r²SCAN run on CrCoRh2 [I4/mmm] finished: Drude plasma energy ħΩ_p = 5.92 eV, √⟨v_F²⟩ = 4.99 ×10⁵ m/s, figure of merit ρ0λ = 7.44 ×10⁻¹⁶ Ω m², lowest Drude plasma frequency = 5.85 eV, largest principal plasma frequency = 6.05 eV, ρλ product along the best axis = 7.16 ×10⁻¹⁶ Ω m²
r²SCAN run on ZrCoGe3 [Cmmm] finished: unscreened free-carrier plasma energy ħω_p = 3.55 eV, minimum principal-axis bare plasma energy ħω_p,min = 2.17 eV, energy of the lowest-lying plasmon = 18.22 eV, solar absorptance at zero transmittance = 47 %, VLT (10 nm film) = 20 %, spectral width of the indefinite-permittivity range = 0.00 eV